{"compound": "O-vacancy defect in low-density a-InGaZnO4 (4.75 g cm⁻³)", "system": "168-atom sample no. 5, Fermi level at the conduction band minimum, against ½O2", "method": "HSE06 (relaxed in HSE06)", "remark": "a learned potential made the glass; not checked against measurements; corrected for the glass's own relaxation", "combined formation (lowest) and long-range migration energy, E_f + Eb, in the +2 charge state [eV]": 4.54}
{"compound": "wurtzite Zn0.67Mg0.33O with Ge on 2.08% of the cation sites and compensating vacancies on 2.08% of the cation sites", "system": "stress-free, one quasi-random Zn30Mg16GeO48 cell, single domain", "method": "r2SCAN", "remark": "not checked against measurements", "elastic stiffness coefficient c11 (Voigt notation) [GPa]": 195, "elastic stiffness coefficient c12 (Voigt notation) [GPa]": 113, "elastic stiffness coefficient c13 (Voigt notation) [GPa]": 96, "elastic stiffness coefficient c33 (Voigt notation) [GPa]": 172, "elastic stiffness coefficient c44 (Voigt notation) [GPa]": 42}
{"compound": "Ca-alloyed SrZrO3 perovskite with 4 Ca on the Sr sublattice per 8 formula units", "system": "one quasi-random cell, stress-free, space group Pm, pseudocubic axes a ≤ b ≤ c", "method": "PBEsol", "remark": "not checked against measurements", "cell length a [Å]": 4.037, "cell length b [Å]": 4.042, "c lattice parameter [Å]": 4.050, "V per formula unit [Å³]": 66.07}
{"compound": "gas-phase dissociative electron attachment e⁻ + Hf(NMe2)2(OH) → Hf(NMe2)2 + OH⁻", "method": "B2GP-PLYP-D3(BJ)//ωB97X-D3(BJ)", "remark": "not checked against measurements", "0 K thermochemical threshold energy [eV]": 3.70}
{"compound": "gas-phase dissociation Mo(NtBu)(NMe2)2⁺ → Mo(NMe2)2 + NtBu⁺ (rearranged)", "method": "ωB97M-V//ωB97X-D3(BJ)", "remark": "not checked against measurements", "energy change on dissociation at 0 K [eV]": 4.92}
{"compound": "amorphous In-Zn oxide (In:Zn = 1:1)", "system": "In atom (with a share of the trapped electrons; neighbours O at 2.11, 2.16, 2.16, 2.25 and 2.27 Å; nearest metal In at 2.82 Å; 3.74 Å from the defect) at an O vacancy holding one H (charge -1; as H on metal; the missing O was bonded to 1 In and 3 Zn; nearest metals Zn at 1.8 Å, Zn at 2.1 Å, In at 2.2 Å, Zn at 2.4 Å and Zn at 3.3 Å)", "method": "HSE06 on r²SCAN geometries", "remark": "such values missed their lab check, which had only other elements; a learned potential made the glass; it may ionize in a larger cell; metals trap two of the electrons, and in HSE06 such forms are almost never as stable as charge +1", "¹¹⁵In quadrupole coupling C_Q (eQV_zz/h) [MHz]": 196, "quadrupolar asymmetry": 0.54}
{"compound": "gaseous RuCl3⁺", "system": "triplet, cation of: ruthenium trichloride", "method": "PBE0-D3(BJ)//ωB97X-D3(BJ)", "remark": "the singlet is spin-contaminated, so the true gap is probably about twice this", "relative electronic energy of the singlet (triplet = 0) [eV]": 0.36}
{"compound": "NiAl", "space_group": "Pm-3m", "system": "free-standing (110) nanofilm (thickness 0.61 nm), 3 atomic layers, with 8.6 O atoms/nm² adsorbed in an ordered layer on the top face, 300 K, current along [1-10]", "method": "RPBE on rescaled r²SCAN geometries", "remark": "not checked against measurements", "Sharvin conductance per unit width with EF shifted by -0.2 eV [G₀/nm]": 2.51, "Sharvin conductance per unit width with EF shifted by -0.1 eV [G₀/nm]": 2.73, "Sharvin conductance per unit width with EF shifted by +0.1 eV [G₀/nm]": 3.15, "Sharvin conductance per unit width with EF shifted by +0.2 eV [G₀/nm]": 2.69}
{"compound": "*CH3CH(CH3)NCHCNCH(CH3)CH3 → *CH3CH(CH3)NCHC + *CH3CH(CH3)N on the Si-terminated (111) facet of CoSi2", "method": "r²SCAN+rVV10//rev-vdW-DF2", "remark": "not checked against measurements", "reaction energy with each species adsorbed separately [eV]": 0.54}
{"compound": "amorphous In-Ga-Zn oxide (In:Ga:Zn = 5:1:6)", "system": "O atom (bonded to 2 In and 1 Ga; 2.94 Å from the defect) at an O vacancy (charge +2; the missing O was bonded to 3 In; nearest metals In at 2.3 Å, In at 2.5 Å, In at 3.0 Å, In at 3.2 Å and In at 3.3 Å)", "method": "r2SCAN", "remark": "not checked against measurements; a learned potential made the glass; includes a lasting rearrangement of the glass; without the cell's charged background, about 0.2 eV higher per unit of positive charge; with the core hole its sign may differ", "ΔEB(O 1s, initial state) with respect to the pristine-film O average [eV]": 0.38, "O 1s binding energy shift in the initial-state approximation, relative to the same atom without the defect [eV]": 0.64}
{"compound": "dissociation of adsorbed MoI3 into adsorbed MoI2 and I on Mo(321)", "method": "harmonic transition-state theory on r²SCAN+rVV10//rev-vdW-DF2", "remark": "the same calculation in rev-vdW-DF2 missed its lab check on barriers", "log10(k_rev/s⁻¹) at 300 °C, per site at unit coverages": 9.3}
{"compound": "near-interface oxygen vacancy in a-HfO2/a-In2O3", "system": "4.2 Å into the amorphous HfO2 from interface 2, at a site bonded to 3 Hf", "method": "r2SCAN", "remark": "one site in one model; shallow levels aren't counted; a lower structure may be missing", "charge state stable throughout the band gap of amorphous In2O3 [e]": 2}
{"compound": "gaseous IrCp(CO)(PMe3)", "system": "name: carbonyl(cyclopentadienyl)(trimethylphosphine)iridium", "method": "ωB97X-D3(BJ)", "center-to-ligand d_min(Ir–C) [Å]": 1.827, "longest Ir(center)–C(ligand) distance [Å]": 2.299, "r(Ir-P) [Å]": 2.217, "θ(C-Ir-Cp) [deg]": 141, "bond angle ∠(C–Ir–P) [deg]": 88, "Cp–Ir–P bond angle [deg]": 131}
{"compound": "HF(a) → F(a) + H(a) dissociation step on the Al/Rh-terminated RhAl(110) facet", "method": "harmonic transition-state theory on rev-vdW-DF2", "remark": "this method missed its lab check on barriers", "log10 of the forward rate constant in s⁻¹ at 200 °C": 11.6, "log10 of the forward rate constant in s⁻¹ at 300 °C": 11.5, "log10 of the forward rate constant in s⁻¹ at 400 °C": 11.5, "log10(k_rev/s⁻¹) at 300 °C, per site at unit coverages": 2.4, "log10 γ at 300 °C, γ = reaction probability per gas-surface collision": -0.4}
{"compound": "gaseous disilane (Si2H6)", "system": "Si atom (bonded to 3 H and Si; one of 2 alike), isolated molecule", "method": "RPBE ΔSCF on r²SCAN+rVV10 geometries", "Si 2p3/2 photoelectron peak position on a vacuum-referenced binding-energy scale calibrated with one experimental line [eV]": 106.57, "silicon 2p3/2 core-electron binding energy shift (ΔCEBE) from Si bonded to 4 H in gaseous SiH4 [eV]": -0.53}
{"compound": "a shorted capacitor of wurtzite Al0.67Sc0.33N (0001) between Ti-ended TiN(111) electrodes", "system": "8 cation planes thick, ordered alloy with zigzag chains of the rarer cation, rock-salt TiN strained to fit the film, abrupt single-domain model, with 1 N added for each outermost cation at its top interface, polarized toward the top interface", "method": "r²SCAN+rVV10", "remark": "the same calculation in HSE06 missed its lab check; the electrode is strained by up to 5.6%", "electron Schottky barrier height with polarization pointing away from the interface [eV]": 0.66, "EC − EF at the interface that the polarisation points towards [eV]": 2.04, "hole SBH at the interface on the tail side of the polarization vector [eV]": 2.72, "hole barrier Φh at the interface with positive bound polarization charge [eV]": 1.34}
{"compound": "reaction [Au(NH3)3(H2O)]³⁺ + NH3 ⇌ [Au(NH3)4]³⁺ + H2O in aqueous solution", "method": "ωB97M-V/SMD//B3LYP-D4 with 12 explicit outer waters", "remark": "this method missed its lab check; the method's mean absolute error on like measurements is 1.8 log units", "log stability constant (log₁₀ K) at 25 °C": 9.7, "ΔG° of reaction at 25 °C [kJ mol⁻¹]": -55.6}
{"compound": "Si(100)-(2×1) with one NH2 and one H on each dimer (NH2 all on the same side of the row) and adsorbed OH", "system": "coverage 0.85 per nm², intact", "method": "HSE06-D3//r²SCAN+rVV10", "remark": "not checked against measurements; a bond of the surface opens", "adsorption energy, defined as E(adsorbate/surface) − E(surface) − E(free adsorbate) [eV]": -2.86}
{"compound": "AlI3 adsorbed on the Al-terminated θ-CuAl2(001) surface", "method": "optB88-vdW//rev-vdW-DF2", "remark": "the same calculation in rev-vdW-DF2 missed its lab check on binding energies; some starts fell apart, so it may be short-lived", "adsorption free energy in the harmonic approximation at 200 °C and 10 Pa [eV]": -0.94, "adsorption free energy in the harmonic approximation at 300 °C and 10 Pa [eV]": -0.67, "adsorption free energy in the harmonic approximation at 400 °C and 10 Pa [eV]": -0.41}
{"compound": "SiC", "space_group": "P63mc", "system": "Sc on Si's site at the stacking fault (4,1) on (0001), 4H polytype, Zhdanov numbers counted towards the Si face, charge -1", "method": "HSE06 on r²SCAN geometries (VASP)", "remark": "not checked against measurements; uncertain by about 0.005 eV from the potential step across the fault", "energy change on moving the guest from a bulk cubic site on its lower-energy side of the polar fault to the site nearest the fault plane (negative if bound) [eV]": 0.213, "energy change on moving the guest from a bulk cubic site on its lower-energy side of the polar fault to the lowest-energy site near the fault (negative if bound) [eV]": 0.091}
{"compound": "the aqueous oxidation of the In-As bond of In(OH)2(H2O)-AsH2 (a cluster model of InAs) by H2O2", "system": "3 further explicit waters, etchant at 1 mol/L, multistep oxidation", "method": "ωB97M-V/SMD//B3LYP-D4", "remark": "this method missed its lab check; B3LYP-D4 and ωB97M-V disagree, so the saddle may be misplaced; probably too high, as this functional overestimates saddles with a long O-O bond; the metal has fewer neighbors than in many solids, so may react far more easily than its film; the metal may hold too few waters; ωB97M-V's barriers on metals are below measured ones", "activation free energy at 25 °C (largest rise from the reactants or any earlier minimum) [kJ mol⁻¹]": 125.5, "log₁₀(k_TST/s⁻¹) per bond (25 °C, [etchant] = 1 M)": -9.2}
{"compound": "amorphous Ga-Zn mixed oxide with a molar Ga-to-Zn ratio of 5:1", "system": "O atom (bonded to 1 Ga and 2 Zn; to 2 Ga and 2 Zn without the defect; 2.58 Å from the defect) at an O vacancy holding one H (charge +1; as H on metal; the missing O was bonded to 2 Ga and 2 Zn; nearest metals Ga at 1.9 Å, Zn at 2.0 Å, Zn at 2.3 Å, Ga at 2.4 Å and Ga at 3.2 Å)", "method": "r2SCAN", "remark": "such values missed their lab check; a learned potential made the glass", "¹⁷O NMR quadrupolar coupling parameter C_Q [MHz]": 5.32, "quadrupolar asymmetry": 0.55}
{"compound": "perovskite SrTiO3 with 1 La for Sr and 1 Al for Ti in 4 formula units", "system": "lowest arrangement found, (110) film at +2% biaxial strain, space group P1, pseudocubic axes a ≤ b, single domain at 0 K and fixed strain", "method": "PBEsol", "remark": "the same calculation in r2SCAN+rVV10 missed its lab check; functionals disagree on how polar it is; for one orientation of the dopants; the cell is polar, so this may be a frozen ferroelectric's response; omits the quantum motion that keeps real SrTiO3 non-polar", "min. principal dielectric constant (static)": 80.6, "median eigenvalue of the static permittivity tensor εs": 137, "ε_static (largest eigenvalue)": 156}
{"compound": "SiH2(NSi2H6)⁺ + H dissociation pathway of isolated SiH3(NSi2H6)⁺", "method": "ωB97M-V//ωB97X-D3(BJ)", "remark": "not checked against measurements", "energy change on dissociation at 0 K [eV]": 1.26}
{"compound": "amorphous In-Zn mixed oxide with a molar In-to-Zn ratio of 1:5", "system": "O atom (bonded to 1 In and 3 Zn at 1.94 to 2.12 Å), defect-free, quenched sample 2", "method": "LAK on r²SCAN geometries", "remark": "such values missed their lab check; a learned potential made the glass", "¹⁷O NMR quadrupolar coupling parameter C_Q [MHz]": 1.75}
{"compound": "gaseous BCl2(NEt2)", "system": "name: dichloro(diethylamino)borane", "method": "PBE0-D3(BJ)//ωB97X-D3(BJ)", "remark": "not checked against measurements; the ion is at best metastable; a dipole-bound anion wouldn't show in this basis", "AEA [eV]": -0.61}
{"compound": "a free-standing (101) film of 10 cation layers cut from rutile (P42/mnm) TiO2", "system": "bare", "method": "one-shot HSE06 on r²SCAN+rVV10 orbitals and geometries", "remark": "not checked against measurements", "E_surf (mean of both faces) [J m⁻²]": 1.11}
{"compound": "cobalt at the Σ5 [001](310) symmetrical tilt grain boundary in fcc copper", "system": "substituting for Cu, 2.47 solute atoms per nm²", "method": "PBEsol + Landauer transport", "remark": "the same calculation in r2SCAN missed its lab check on pure metals' clean boundaries; the functionals differ widely on the added resistance; what a magnetic solute adds depends strongly on the functional; may not be converged", "solute contribution to the specific grain boundary resistance [fΩ m²]": 0.176, "resistance-area product [fΩ m²]": 0.327, "average probability of electron reflection [%]": 27.3, "area-normalized Landauer conductance [×10¹⁵ S/m²]": 0.8337}
{"compound": "one Ru atom on free-standing monolayer 1H-TaS2 with one S vacancy in the upper face", "system": "at the transition state for passing through", "method": "rev-vdW-DF2", "energy penalty for distorting the sheet [eV]": 2.71}
{"compound": "5-atom Ir cluster on the β-Si3N4(10-10) surface with NH2 and NH groups at 4.5 and 4.5 per nm², respectively", "system": "unreacted with the surface", "method": "r²SCAN+rVV10", "remark": "this method missed its lab check; may include a change of the surface itself; rests on an intact structure that is metastable against reacting with the surface; the flat form isn't level", "energy of the heaped or upright form less the flat-lying form [eV]": -0.53}
{"compound": "the gas-phase reaction MoCl4(thf)2 → MoCl4(thf) + THF", "system": "thf: tetrahydrofuran", "method": "PBE0-D3(BJ)", "remark": "this method missed its lab check", "bond dissociation enthalpy at 298 K [kJ mol⁻¹]": 67.1, "entropy of reaction at 298 K and 1 bar [J/(mol K)]": 209}
{"compound": "GeF3–SiH3 in an aqueous environment", "system": "before any attack on the bond shown by the dash", "method": "B3LYP-D4/C-PCM", "Ge(central)–Si(leaving) bond length [Å]": 2.409}